Crystal, Case, Method, Remark, Oxygen-17 quadrupolar coupling C_Q [MHz]
a-InGaZnO4 obtained at a quenching rate of 270 K ps⁻¹, "O atom (bonded to 3 In and 1 Zn; 3.20 Å from the defect) at an O vacancy (charge +2; the missing O was bonded to 3 In; nearest metals In at 2.3 Å, In at 2.5 Å, In at 2.7 Å, In at 3.2 Å and Ga at 3.5 Å)", HSE06 on r2SCAN geometries, such values missed their lab check; a learned potential made the glass, -2.39